Simulation summary

With harmonic transition-state theory on optB88-vdW//rev-vdW-DF2, we obtain for the reaction Mo(N(CH3)2)* + H* → Mo* + HN(CH3)2* on Mo(111) (remark: the same calculation in rev-vdW-DF2 missed its lab check on barriers) a log10 of the backward rate constant in s⁻¹ (300 °C, per site at unit coverages) of 7.8.